{"formula": "orthorhombic CdPb3SSe3", "sg": "Amm2", "case": "ordered, space group Pm", "xc": "MS2", "remark": "doubtful: it includes the strain energy of another functional's geometry", "total energy with respect to the Amm2-ordered phase [meV/atom]": -7.692}